[r2SCAN] trigonal Zn2SSe (No. 156), +3% biaxial strain in the (11-20) plane, other dimensions held (remark: doubtful): E_strain = 18.10 meV/atom
[PBEsol] β-disodium disulfide, +1.5% biaxial strain in the (11-20) plane: E_strain = 0.929 meV/atom, average in-plane stress (tensile positive) = 0.722 GPa
[SCAN] trigonal LaLuO3 (lanthanum lutetium oxide) (No. 156), -2.4% biaxial strain in the (0001) plane, other dimensions held: E_strain = 21.32 meV/atom, average in-plane stress (tensile positive) = -10.37 GPa
[PET-OMat-S (machine-learned potential)] monoclinic hafnium titanium nitride (Hf3Ti5N8) (No. 10), +3% biaxial strain in the (001) plane: E_strain = 26.45 meV/atom, average in-plane stress (tensile positive) = 13.28 GPa
[PBEsol] orthorhombic CaMgSi (calcium magnesium silicide) (No. 62), -1.5% biaxial strain in the (001) plane: E_strain = 3.822 meV/atom, average in-plane stress (tensile positive) = -1.832 GPa
[CHGNet 0.3.0 (machine-learned potential)] kesterite-type SnCu2MgS4, +1.5% uniaxial strain along [001]: E_strain = 0.185 meV/atom, axial stress under uniaxial loading (tensile positive) = 0.191 GPa
[SevenNet-0 (machine-learned potential)] orthorhombic sodium lanthanum zirconium oxide (NaLaZr2O6) (No. 44), +3.6% biaxial strain in the (001) plane, other dimensions held: E_strain = 32.01 meV/atom, average in-plane stress (tensile positive) = 9.561 GPa
[SevenNet-0+D3(BJ) (machine-learned potential)] 24R-SiC (R3m), +1.2% shear strain between [0001] and [1-100]: E_strain = 0.493 meV/atom, shearing stress (τ) = 1.281 GPa
[PBEsol] orthorhombic Au-Pb compound AuPb4 (No. 68), +3.6% shear strain between [100] and [001] (remark: doubtful): E_strain = 1.393 meV/atom
[PET-MAD-S 1.6 (machine-learned potential)] tetragonal sodium lithium fluoride (Na2Li3F5) (No. 139), +3% biaxial strain in the (001) plane, other dimensions held: E_strain = 7.387 meV/atom, average in-plane stress (tensile positive) = 3.616 GPa
[PET-OMat-S (machine-learned potential)] rhombohedral Ga2In2Sb3P (No. 160), -1% biaxial strain in the (0001) plane: E_strain = 1.804 meV/atom, average in-plane stress (tensile positive) = -0.900 GPa
[CHGNet 0.3.0 (machine-learned potential)] monoclinic zirconium cobalt nickel silicide (Zr2CoNiSi4) (No. 6), +0.75% biaxial strain in the (001) plane: E_strain = 0.669 meV/atom, average in-plane stress (tensile positive) = 0.949 GPa
[SevenNet-0 (machine-learned potential)] Sn3GeSi2N8 (Pm), +0.8% biaxial strain in the (010) plane: E_strain = 1.605 meV/atom, average in-plane stress (tensile positive) = 2.281 GPa
[PET-OMat-S (machine-learned potential)] cubic tungstia, +1% biaxial strain in the (001) plane: E_strain = 5.371 meV/atom, average in-plane stress (tensile positive) = 5.858 GPa
[rigid-ion Morse (force field)] orthorhombic magnesium zinc oxide (MgZn2O3) (No. 44), +2% biaxial strain in the (001) plane: E_strain = 1.866 meV/atom, average in-plane stress (tensile positive) = 1.175 GPa
[SevenNet-l3i5 (machine-learned potential)] tetragonal PbCsCl2Br (No. 123), -2% uniaxial strain along [100]: E_strain = 2.261 meV/atom, axial stress under uniaxial loading (tensile positive) = -0.942 GPa
[PET-MAD-S 1.6 (machine-learned potential)] HfZrN2 (P-6m2), -2% uniaxial strain along [0001]: E_strain = 6.865 meV/atom, axial stress under uniaxial loading (tensile positive) = -9.513 GPa
[PET-OMat-S (machine-learned potential)] monoclinic hafnium titanium boride (HfTiB2) (No. 11), +1% biaxial strain in the (001) plane, other dimensions held: E_strain = 3.397 meV/atom, average in-plane stress (tensile positive) = 4.474 GPa
[PBEsol] YSc2AlN4 (Cm), +2% biaxial strain in the (001) plane: E_strain = 10.65 meV/atom, average in-plane stress (tensile positive) = 7.312 GPa
[Buckingham (force field)] titanium(IV) oxide-II (No. 60), -1% uniaxial strain along [010]: E_strain = 0.728 meV/atom, axial stress under uniaxial loading (tensile positive) = -2.352 GPa
[PBE] orthorhombic Ga2TeSe (No. 69), +1% biaxial strain in the (001) plane: E_strain = 0.917 meV/atom, average in-plane stress (tensile positive) = 0.649 GPa
[SevenNet-l3i5 (machine-learned potential)] rhombohedral Mg-Ni-Ga compound Mg2Ni3Ga (No. 166), +1.5% uniaxial strain along [1-100]: E_strain = 1.139 meV/atom, axial stress under uniaxial loading (tensile positive) = 1.740 GPa
[PET-OMat-S (machine-learned potential)] titanium vanadium tin sulfide (TiVSnS6), two-dimensional (2D) nanosheet, +1% biaxial strain in its plane: E_strain = 1.673 meV/atom, avg. in-plane σ_2D (tension > 0) = 0.740 N/m
[rev-vdW-DF2] LaLuY2O6 (P3m1), -0.75% biaxial strain in the (0001) plane (remark: doubtful: it includes the strain energy of another functional's geometry): E_strain = 0.669 meV/atom